Simulation summary

At the PBE+D3(BJ) level, NbSbCl (space group R3m) shows a formation energy from the elements of -0.54 eV atom⁻¹.
According to r2SCAN, NbNiAl2 (space group I-4m2) has a near-Fermi-level density of states (DOS, window half-width ≈ 0.2 eV) of 0.816 states/eV per atom.
At the PBEsol level, Mn2SSe (space group P-6m2) (20 GPa) shows an atomic volume of 12.2 Å³ per atom.
According to AM05, a freestanding sheet of indium(II) sulfide (-1.2% uniaxial strain along the shortest lattice vector) has an ionization potential (IP) of 6.34 eV.